[r2SCAN+rVV10] Imm2 Cu2GeTe3(121) on I4/mmm Sr4As2O(101): shortest distance across the interface = 1.78 Å, interfacial dipole energy = 2.20 eV
[r2SCAN+rVV10] orthorhombic GeAsSe(001) deposited on SiC(100) (F-43m): shortest distance across the interface = 1.83 Å
[r2SCAN+rVV10] orthorhombic SrZrO3(001) deposited on cubic Y3Al5O12(110): shortest distance across the interface = 1.71 Å
[r2SCAN+rVV10] I-42d MgSiAs2(100) on I-42d ZnGeAs2(100), fit 4: minimum film–substrate interatomic distance = 2.40 Å
[r2SCAN+rVV10] Fm-3m TiN(100) on C2/m MgV2O6(201): shortest distance across the interface = 1.83 Å, interfacial dipole energy = -3.12 eV
[r2SCAN+rVV10] tetragonal CuAl2(101) deposited on orthorhombic SnS(100): shortest distance across the interface = 2.43 Å, interfacial dipole energy = 0.68 eV
[r2SCAN+rVV10] P-4m2 CdZnTe2(100) [zincblende (110)] on Pn-3m SiC2N4(100): shortest distance across the interface = 1.89 Å
[r2SCAN+rVV10] TaN(10-10) (P-6m2) deposited on cubic CdS(100): shortest distance across the interface = 2.35 Å, interfacial dipole energy = 0.03 eV
[r2SCAN+rVV10] D0a Cu3Al(001) deposited on tetragonal ZnSiAs2(110): shortest distance across the interface = 2.26 Å, interfacial dipole energy = 0.20 eV
[r2SCAN+rVV10] hexagonal AuSn(10-11) deposited on tetragonal NaMgAs(001): shortest distance across the interface = 2.51 Å, interfacial dipole energy = 2.17 eV
[r2SCAN+rVV10] cubic LuMg(100) deposited on hexagonal InN(10-10): shortest distance across the interface = 2.28 Å, interfacial dipole energy = -0.85 eV
[r2SCAN+rVV10] Fm-3m Rh(100) on I-43m Ca4Al6O13(100): shortest distance across the interface = 2.07 Å, interfacial dipole energy = 1.24 eV
[r2SCAN+rVV10] Cmcm CrB(010) on P-62m TaN(11-20): shortest distance across the interface = 2.05 Å
[r2SCAN+rVV10] Im-3m Nb(110) on Ia-3 Lu2O3(110): shortest distance across the interface = 2.05 Å, interfacial dipole energy = 2.87 eV
[r2SCAN+rVV10] orthorhombic CaTi2O4(001) deposited on hexagonal InGaO3(0001): shortest distance across the interface = 2.26 Å, interfacial dipole energy = -0.94 eV
[r2SCAN+rVV10] Pm-3m HfIr3(100) on P42/nmc ZrO2(001): shortest distance across the interface = 2.04 Å, interfacial dipole energy = 0.62 eV
[r2SCAN+rVV10] B2 LiTl(110) deposited on orthorhombic Ba2ZnBi2(010): shortest distance across the interface = 2.95 Å, interfacial dipole energy = 0.75 eV
[r2SCAN+rVV10] hexagonal MoN(11-20) deposited on rhombohedral La4Ti3O12(0001): shortest distance across the interface = 2.07 Å, interfacial dipole energy = 1.86 eV
[r2SCAN+rVV10] tetragonal MoO2(101) deposited on trigonal BaMg2P2(0001): shortest distance across the interface = 1.97 Å, interfacial dipole energy = 0.83 eV
[r2SCAN+rVV10] Cmc21 WP2(010) on P63/mmc Na3Sb(10-11): shortest distance across the interface = 2.62 Å, interfacial dipole energy = 2.55 eV
[r2SCAN+rVV10] hexagonal Pd2Ge(10-10) deposited on tetragonal AlInP2(100) [zincblende (110)]: shortest distance across the interface = 2.32 Å, interfacial dipole energy = -0.23 eV
[r2SCAN+rVV10] cubic YSb(100) deposited on tetragonal CsAgO(110): shortest distance across the interface = 2.14 Å, interfacial dipole energy = 2.57 eV
[r2SCAN+rVV10] L12 ThRh3(110) deposited on orthorhombic PdS2(001): shortest distance across the interface = 2.29 Å, interfacial dipole energy = -0.52 eV
[r2SCAN+rVV10] orthorhombic BaPdS2(110) deposited on cubic C(110): shortest distance across the interface = 3.02 Å
[r2SCAN+rVV10] CrB-type TaB(010) deposited on hexagonal InGaO3(10-10): shortest distance across the interface = 2.24 Å, interfacial dipole energy = 0.28 eV
[r2SCAN+rVV10] orthorhombic FeAl6(100) deposited on monoclinic HfS3(001): shortest distance across the interface = 2.32 Å, interfacial dipole energy = -0.77 eV
[r2SCAN+rVV10] orthorhombic Nb5B6(010) deposited on cubic MgTe2(100): shortest distance across the interface = 2.83 Å, interfacial dipole energy = 0.30 eV
[r2SCAN+rVV10] tetragonal Mn3Ga(112) deposited on trigonal CaMg2Sb2(0001): shortest distance across the interface = 2.71 Å, interfacial dipole energy = 1.26 eV
[r2SCAN+rVV10] hexagonal Cd(0001) deposited on t-ZrO2(001): shortest distance across the interface = 2.51 Å, interfacial dipole energy = -0.11 eV
[r2SCAN+rVV10] hexagonal ZrB2(10-11) deposited on trigonal MgAl2C2(0001): shortest distance across the interface = 2.22 Å, interfacial dipole energy = 0.34 eV
[r2SCAN+rVV10] trigonal Sc2C(01-11) deposited on monoclinic Y2SiO5(10-1): shortest distance across the interface = 2.07 Å, interfacial dipole energy = 0.23 eV
[r2SCAN+rVV10] Pm-3m YPd3(100) on Pnnm InS(100): shortest distance across the interface = 2.39 Å, interfacial dipole energy = -1.67 eV